Simulation summary

Task: estimate the LDA result for Mg$_4$PdAl in I422, No. 97.
Answer: lowest Γ-point phonon frequency excluding acoustic modes (imaginary reported as negative) 119.2 1/cm

Q: What does WC give for Zr$_4$N$_2$TeSe in P$\bar{6}$m2, No. 187 (remark: doubtful: it includes the strain energy of another functional's geometry)?
A: The enthalpy of formation is -1.6 eV per atom.

Task: estimate the PET-OMat-S (machine-learned potential) result for ZrTiTa$_4$Mo$_6$ in C2/m, No. 12 (at 7.5 gigapascals).
Answer: volume 16 Å^3/atom

Task: estimate the r2SCAN result for CsGeP in P3m1, No. 156.
Answer: hole conductivity effective mass (directional harmonic mean) 0.340 m0

Q: What does rSCAN give for Zr6AuGa in Pm-3?
A: The volume is 21 Å^3/atom.

Task: estimate the AM05+U result for BaNi$_4$O$_8$ in R$\bar{3}$m, No. 166.
Answer: net magnetic moment μ 0.2 μB per atom

Task: estimate the PBEsol result for K$_2$WO$_4$ in Fd$\bar{3}$m, No. 227.
Answer: lowest Γ-point phonon frequency excluding acoustic modes (imaginary reported as negative) 64.47 1/cm, relative permittivity ε$_r$ (electronic contribution, averaged over directions) 2.774, Tr(κ$_L$)/3 at room temperature 1.336 W m-1 K-1, average lattice thermal conductivity of the isotopically pure crystal at room temperature 1.339 W m-1 K-1, orientationally averaged refractive index in the long-wavelength limit 1.665 and n$_e$ − n$_o$ 0.000

Task: estimate the HSE06 result for Co$_2$AlSi in Fm$\bar{3}$m, No. 225 ((110) biaxial strain, ε = +0.8%).
Answer: lowest Γ-point phonon frequency excluding acoustic modes (imaginary reported as negative) 247.3 1/cm

Task: estimate the optB88-vdW result for SrRh2GeP in I4mm (remark: doubtful: it relaxed to a cell whose proportions differ from the given one's by over 8%).
Answer: volume 19 Å^3/atom

Task: estimate the HSE06 result for Pd$_3$CuNi$_2$In$_6$ in R$\bar{3}$, No. 148.
Answer: calculated E$_{gap}$ 0.0 eV

Task: estimate the r2SCAN+D3(BJ) result for VSn$_2$S$_3$Se$_3$ in R3, No. 146 ((0001) biaxial strain, ε = +1.2%).
Answer: strain perpendicular to the (0001) plane -1.132 %

Experimentally, SiO2 (amorphous, fused silica) has a thermal conductivity of 1.4 W/(m K) (bulk). Experimentally, SiO2 (quartz, P3121) has a thermal conductivity of 0.104 W/(cm K) (single crystal, along c, 300 K, recommended values, high purity). Experimentally, SiO2 (α-quartz, P3121) has a thermal conductivity of 6.5 W/(m K) (single crystal, in the basal plane).
Q: What does PET-OMat-S (machine-learned potential) give for SiO2 in I4/m?
A: The Tr(κ$_L$)/3 at room temperature is 39.35 W m-1 K-1, the κ$_L$ (⊥ c, 300 K) is 26.32 W m-1 K-1, the lattice thermal conductivity in the c direction at room temperature is 65.43 W m-1 K-1 and the average lattice thermal conductivity of the isotopically pure crystal at room temperature is 39.70 W m-1 K-1.

Q: What does vdW-DF give for W$_3$V in P4/mmm, No. 123?
A: The volume is 16 Å^3/atom.

Task: estimate the MACE-MPA-0 (machine-learned potential) result for La$_2$BiO$_3$ in C2/m, No. 12 (remark: doubtful).
Answer: frequency of the highest optical mode at Γ in the computed cell 513.2 1/cm

Q: What does MS-PBEl give for Mg2LaAs2 in P-3m1?
A: The electronic DOS in a window of about ±0.2 eV centered on the Fermi energy is 0.361 states/eV per atom.

Task: estimate the PBEsol result for LuScS$_2$O$_6$ClF in Pm, No. 6.
Answer: relative permittivity ε$_r$ (electronic contribution, averaged over directions) 3.200 and orientationally averaged refractive index in the long-wavelength limit 1.789